Simulation summary

| Formula | Space group | System | Method | Result | lab value |
|---|---|---|---|---|---|
| rubidium silver iodide RbAg2I3 | No. 63 | - | r2SCAN meta-GGA | electronic contribution to the dielectric constant from r2SCAN 3.91 | - |
| (0001)-oriented K3NaP2O6F2 surface | No. 164 | - | r2SCAN meta-GGA | ionisation energy 5.1 eV | - |
| gold gallium oxide AuGaO2 | No. 166 | - | r2SCAN meta-GGA | formation enthalpy -1.3 eV/atom | - |
| Sc3TiO6 | Ia-3 | - | r2SCAN meta-GGA | bulk modulus K 187 GPa | - |
| CdZnTeS | No. 160 | - | AFQMC on cohesion (against r2SCAN+rVV10) | auxiliary-field quantum Monte Carlo correction to the cohesive energy -0.14 eV/atom | - |
| Li2PtIn8 | P4/mmm | (113) surface | r2SCAN meta-GGA | work function 4.0 eV | - |
| NaBC | No. 194 | - | the RPA on formation and cohesion (on r2SCAN's orbitals) | ACFDT-RPA formation energy -0.14 eV/atom; RPA atomization energy per atom 4.71 eV/atom | - |
| Na-Au-Bi compound Na3Au3Bi2 | No. 166 | - | r2SCAN+rVV10 | net spin moment 0.0 Bohr magnetons per atom | - |
| cadmium gallium selenide Cd3Ga2Se6 | No. 146 | - | r2SCAN+rVV10 | formation enthalpy -0.7 eV/atom | - |
| hafnium zinc boride Hf2ZnB2 | No. 187 | - | r2SCAN meta-GGA | B-p PDOS at EF 0.0523 per eV per atom of any kind | - |
| Ni2V4O9 | C2/c | - | r2SCAN+U+rVV10 | formation enthalpy -2.2 eV/atom | - |
| tricalcium aluminate (Ca3Al2O6) | No. 12 | - | r2SCAN meta-GGA | net spin moment 0.0 Bohr magnetons per atom | - |
| Bi7Ta3O18 | P1 | - | evGW0 | calculated bandgap 4.1 eV | - |
| Nd-Bi compound Nd3Bi7 | No. 71 | (010) face | r2SCAN+rVV10 | work function 4.5 eV | - |
| CaSeO4 | I41/a | - | r2SCAN+rVV10 | shear modulus 47 GPa; Young modulus 120 GPa | - |
| LuSc(BO3)2 | No. 148 | - | G0W0@r2SCAN | smallest direct quasiparticle gap from G0W0 on top of r2SCAN 8.03 eV; Eg,dir − Eg (G0W0 on r2SCAN) 0.00 eV | - |
| barium nickel germanide Ba2Ni5Ge4 | No. 12 | - | r2SCAN meta-GGA | calculated bandgap 0.0 eV | - |
| chalcopyrite cadmium tin arsenide | - | - | r2SCAN meta-GGA | shear modulus 25.7 GPa; Young modulus 66.7 GPa | Young's modulus 75 GPa |
| ScGeSe3 | R-3 | - | r2SCAN, averaged at 300 K | average effective mass of holes 2.15 m0 | - |
| tetragonal zircon BVO | - | - | HSE06 hybrid DFT | calculated minimum direct energy gap 3.87 eV; D_calc 6.28 g cm⁻³; energy relative to competing phases -62 meV per atom | density 6.25 g/cm³ (dreyerite, X-ray) |
| Ba2HBr2F | No. 129 | gap: HSE06, wavelength: 589, thickness: 500 | an independent-particle absorption spectrum (r2SCAN, shifted to HSE06's gap) | calculated blueshift of the optical absorption onset from the electronic band gap 0.59 eV; index of refraction at 589 nm 1.86; Δn(589 nm) 0.010 | - |
| Cd2ZnSe2S | Cmc21 | - | DD-RSH-CAM with spin-orbit coupling | calculated minimum direct energy gap less the fundamental gap with the dielectric-dependent range-separated hybrid DD-RSH-CAM 0.00 eV | - |
| calcium neodymium ruthenium oxide Ca2NdRuO6 | No. 7 | (111) face | r2SCAN meta-GGA | surface formation energy 1.3 J/m2 | - |
| Zr-Ru-Zn compound ZrRuZn4 | No. 63 | - | r2SCAN meta-GGA | formation enthalpy -0.1 eV/atom | - |
| ZrGe2O6 | No. 136 | - | G0W0@r2SCAN | calculated difference between the direct and fundamental G0W0 band gaps without excitonic effects 0.00 eV | - |
| cesium antimony bromide (Cs3Sb2Br9) | No. 164 | - | r2SCAN+rVV10 | formation enthalpy -1.3 eV/atom | - |
| vanadium phosphide V3P | No. 86 | - | r2SCAN meta-GGA | cell volume per atom 13 Å^3/atom | - |
| kusachiite (copper bismuth oxide) | - | - | HSE06 hybrid DFT | largest local moment 0.71 μ_B; magnetization 0.00 T; energetic preference for ferromagnetism over the lowest-lying alternative ordering -4 meV per magnetic atom | ordered moment 0.63 μB (for Cu, very low temperature) |
| Ir-Pb compound Ir2Pb3 | No. 167 | - | r2SCAN meta-GGA | formation enthalpy 0.1 eV/atom | - |
| strontium rhenium oxide SrReO4 | No. 14 | - | r2SCAN meta-GGA | calculated minimum direct energy gap 1.06 eV | - |
| K2Sn2S5 | C2/c | - | r2SCAN+rVV10 | cell volume per atom 26 Å^3/atom | - |
| gadolinium pyrogermanate (Gd2Ge2O7) | No. 1 | - | HSE06 hybrid DFT | calculated bandgap 5.2 eV | - |